magnesium zinc oxide (Mg₇ZnO₈) [P4/mmm], neutral O vacancy (site 1 of 4), 32-atom supercell, referenced to the pure elements / DFT (PBEsol) / E_form 6.05 eV
Fe-Ga compound FeGa [R3̄m], Ge dopant on a Ga site (site 1 of 3), substitution level 1/13 / PBEsol+DMFT / long-time d-shell moment in the paramagnet (maximum over sites) 1.475 Bohr magnetons / max. instantaneous d moment 2.144 Bohr magnetons
Zn₃SSe₂ [P3m1], neutral H interstitial, supercell size: 36 atoms / r2SCAN meta-GGA / net spin magnetic moment per cell 1 Bohr magnetons / maximum atom-resolved spin moment 0.151 Bohr magnetons
sodium silver thallium fluoride (Na₂AgTlF₆) [R3], Sn dopant on a Tl site, substitution level 1/4 / mBEEF (remark: doubtful: it includes the strain energy of another functional's geometry) / substitution energy -2.57 eV
TeAsCl [P3m1], sheet, 3 layers / rVV10 / energy of cleavage 0.79 J m⁻²
Sc₄PN₃ [Pm3̄m] / r2SCAN meta-GGA / enthalpy of formation -1.72 eV per atom
kesterite copper zinc germanium sulfide [I4̄], Mn dopant on a Cu site (site 1 of 2), substitution level 1/8 / SCAN+rVV10 (remark: doubtful: it includes the strain energy of another functional's geometry) / substitution energy 0.07 eV
Mg-Sc-Ga compound MgScGa [P31m], neutral Mg vacancy, supercell size: 27 atoms / MGGAC / average DOS within approximately ±0.4 eV of the Fermi level 0.384 states/eV per atom
rubidium potassium zinc phosphide (RbKZn₂P₂) [P3̄m1], (112̄0) surface, film thickness 8.1 Å / r2SCAN meta-GGA / EA 1.98 eV
Ge4S6SeTe [R3m] / PET-OMat-S (machine-learned potential) / bulk modulus B_0 47 GPa
hafnium palladium germanide (Hf₂PdGe₂) [P4/mbm], (100) surface, film thickness 13.1 Å / HSE06 hybrid DFT / theoretical band-gap energy 0.00 eV
InCoF6 [R-3], Zn substituting for In, 1 in 4 / DFT (PBEsol) / average DOS within approximately ±0.4 eV of the Fermi level 0.473 states/eV per atom / spin polarization near E_F -81.63 % / net spin magnetic moment per cell 17 Bohr magnetons / maximum atom-resolved spin moment 3.142 Bohr magnetons
Hf-V-Mo compound Hf₂V₃Mo₂ [C2/m] / DFT (PBEsol) / V/N 15.7 Å³/atom
Cd₃MgS₂Te₂ [Cm] / r2SCAN meta-GGA / electron effective mass 0.15 m_e
Y3ZnGa3Ge2 [P31m], neutral O interstitial, 27-atom cell, from the pure elements / DFT (PBEsol) / E_form -3.04 eV
rhombohedral lanthanum gallate [R3̄c], Eu dopant on a La site, substitution level 1/8 / DFT (PBEsol) / net spin magnetic moment per cell 6 Bohr magnetons / maximum atom-resolved spin moment 6.116 Bohr magnetons
Pd-Ni compound PdNi₃ [C2/m] / DFT-LDA / theoretical band-gap energy 0.00 eV
Tl2MnSnCl6 [R-3], (10-10) surface, 8.6 Å film / HISS (remark: not the ground state) / IP 6.97 eV
HgZn2S3 [P3m1], (11-20) surface, 5.8 Å film / PET-OMat-S+D3(BJ) (machine-learned potential) / surface energy σ 0.54 J m⁻²
CdBaOS [P6₃mc] / r²SCAN+D3(BJ) (remark: doubtful) / reciprocal of the direction-averaged inverse hole effective mass 0.681 m_e
AgSn [I4/m] / DFT-LDA (remark: doubtful: it includes the strain energy of another functional's geometry) / enthalpy of formation 0.07 eV per atom
La2YAg [C2/m], neutral Ag interstitial, 32-atom cell / vdW-DF / average DOS within approximately ±0.4 eV of the Fermi level 1.173 states/eV per atom
SnBGe₁₀ [P1], dopants on nearby sites / DFT (PBEsol) / theoretical HOMO-LUMO gap 0.000 eV
Ti-Co compound Ti₃Co [C2/m] / EAM (force field) / V/N 16.1 Å³/atom